DFT (LDA) run on tetragonal Pt10PbGeP2 (I4/mmm, #139) (remark: doubtful: it includes the strain energy of another functional's geometry) finished: formation energy referenced to the P4/mmm phases of Pt5PbP and Pt5GeP = 11.22 meV/atom